Calculated properties

We ran GGA-PBEsol on the band of the wag of CH2 bonded to C and N (one mode per cell) at the reacting site after the step (O)2Hf(NEtMe)2* + H2O → (O)2Hf(NEtMe)(OH)* + HNEtMe (earlier: Hf(NEtMe)4 binds at O-H and loses NEtMe as HNEtMe, then the grafted group loses NEtMe as HNEtMe to another O-H) on amorphous SiO$_2$ with a surface OH density of 4.1 nm⁻² (1.5 nm² surface cell) (remark: not checked against measurements; one small patch, and a learned potential made the glass; the product may have lower forms; rough, from few k-points) and found that its infrared intensity per cell, sum of the two in-plane polarizations is 14 km/mol.